Simulation summary

Calculations on Rb4 Se1 Te1 in R-3m with DFT (PBEsol) (remark: without LO-TO splitting) yield a top zone-centre optical mode of 103 cm^-1.

Calculations on Al3 Ni5 in Cmmm ((100)-plane biaxial strain: +1%) with hybrid DFT (HSE06) (remark: without LO-TO splitting) yield a top zone-centre optical mode of 401 cm^-1.

Calculations on BaSWO6 in P3 with DFT (r2SCAN) (remark: without LO-TO splitting) yield a top zone-centre optical mode of 1013 cm^-1.

With DFT (PBEsol), we obtain for C3 Si2 Zr1 in Imm2 (remark: without LO-TO splitting) a top zone-centre optical mode of 789 cm^-1.

Calculations on Cd4 Mg2 Se5 Te1 in P3m1 (at 0.5 GPa) with DFT (r2SCAN) (remark: without LO-TO splitting) yield a top zone-centre optical mode of 299 cm^-1.

Calculations on In2 Mg1 Se6 Zn2 in P1 ((100)-plane biaxial strain: +1%) with DFT (PBEsol) (remark: without LO-TO splitting) yield a top zone-centre optical mode of 308 cm^-1.

Calculations on Be4SO3 in Amm2 (-2% biaxial strain in the (001) plane) with r2SCAN+D3(BJ) (remark: without LO-TO splitting) yield a top zone-centre optical mode of 944 cm^-1.

Calculations on Si2 Zr1 in Cmcm with DFT (r2SCAN) (remark: without LO-TO splitting) yield a top zone-centre optical mode of 454 cm^-1.

With DFT (r2SCAN), we obtain for AlB5N6 in P3m1 (at 10 GPa) (remark: without LO-TO splitting) a top zone-centre optical mode of 1298 cm^-1.

Calculations on Al1 As6 In5 in P3m1 (-1.5% uniaxial strain parallel to [1-100]) with DFT (PBEsol) (remark: without LO-TO splitting) yield a top zone-centre optical mode of 345 cm^-1.

Calculations on Na1 P1 Rb2 in P6_3/mmc (+1.5% biaxial strain in (0001), no Poisson relaxation) with PET-OMAD-S (machine-learned potential) (remark: without LO-TO splitting) yield a top zone-centre optical mode of 166 cm^-1.

With PET-OMat-S (machine-learned potential), we obtain for Bi1 O5 P1 in C2/c (remark: without LO-TO splitting) a top zone-centre optical mode of 971 cm^-1.

Calculations on As5 Ga6 Sb1 in Cm with DFT (r2SCAN) (remark: without LO-TO splitting) yield a top zone-centre optical mode of 271 cm^-1.

Calculations on Ge2 O8 Si1 Sn1 in C2/m with PET-OMat-S (machine-learned potential) (remark: without LO-TO splitting) yield a top zone-centre optical mode of 783 cm^-1.

Calculations on Co3 Ga4 Mn1 in P4/mmm with PET-OMat-S (machine-learned potential) (remark: without LO-TO splitting) yield a top zone-centre optical mode of 248 cm^-1.

Calculations on Ba1 O3 Si1 in R-3m (-4.5% [1-100] uniaxial strain, lateral dimensions fixed) with DFT (PBEsol) (remark: without LO-TO splitting) yield a top zone-centre optical mode of 828 cm^-1.

With DFT (PBEsol), we obtain for Ba6ZrSe8 in Fm-3m (remark: without LO-TO splitting) a top zone-centre optical mode of 168 cm^-1.

With DFT (r2SCAN), we obtain for Hg2 Pb1 Se1 Te3 Zn1 in Pmm2 (lattice fixed to that of ZnCdHg2SeTe3) (remark: without LO-TO splitting) a top zone-centre optical mode of 199 cm^-1.

Calculations on Al1 C4 Ru1 Ti6 in P-6m2 with DFT (PBEsol) (remark: without LO-TO splitting) yield a top zone-centre optical mode of 675 cm^-1.

With DFT-LDA, we obtain for Al1 Ga1 Ru2 in Fm-3m (lattice fixed to that of Co2GaAl) (remark: without LO-TO splitting) a top zone-centre optical mode of 430 cm^-1.

With PET-MAD-S 1.6 (machine-learned potential), we obtain for Al5 As7 In2 in R3m (remark: without LO-TO splitting) a top zone-centre optical mode of 383 cm^-1.

Calculations on Bi2InO4F in C2/m with DFT (PBEsol) (remark: without LO-TO splitting) yield a top zone-centre optical mode of 499 cm^-1.

With DFT (r2SCAN), we obtain for Fr2KInH2F4 in I4/mmm (on the lattice of Fr2KBiH2F4) (remark: without LO-TO splitting) a top zone-centre optical mode of 1533 cm^-1.

With DFT (PBEsol), we obtain for Ca4 Fe1 in Pm-3m (lattice fixed to that of Ca4Pt) (remark: without LO-TO splitting) a top zone-centre optical mode of 207 cm^-1.

With PET-OMat-S (machine-learned potential), we obtain for In7P2As2Sb3 in R3m (remark: without LO-TO splitting) a top zone-centre optical mode of 285 cm^-1.

Calculations on CuBC4N4 in P-43m with DFT (r2SCAN) (remark: without LO-TO splitting) yield a top zone-centre optical mode of 2344 cm^-1.

With AM05, we obtain for BaY3Pd in Pm-3m (remark: without LO-TO splitting) a top zone-centre optical mode of 196 cm^-1.

Calculations on Ga3 Pt2 Y1 in P6/mmm with DFT (PBEsol) (remark: without LO-TO splitting) yield a top zone-centre optical mode of 283 cm^-1.

Calculations on Ag2 Ba1 Mg1 Pd2 in P-3m1 with DFT (r2SCAN) (remark: without LO-TO splitting) yield a top zone-centre optical mode of 186 cm^-1.

With hybrid DFT (HSE06), we obtain for C3 Ti4 V2 in P31m (remark: without LO-TO splitting) a top zone-centre optical mode of 696 cm^-1.

Calculations on Ge1 O4 Si1 in P2_12_12 with DFT (PBEsol) (remark: without LO-TO splitting) yield a top zone-centre optical mode of 839 cm^-1.

Calculations on Ta2AlC MAX phase in P6_3/mmc (+2.4% biaxial strain in (10-10), no Poisson relaxation) with hybrid DFT (HSE06) (remark: without LO-TO splitting) yield a top zone-centre optical mode of 676 cm^-1.